First-principles data

monoclinic C14H24N2NiO15P4 in C2/c, -2% biaxial strain in the (001) plane / DFT (r2SCAN) / largest single-site spin moment (m_max) 1.687 μ_B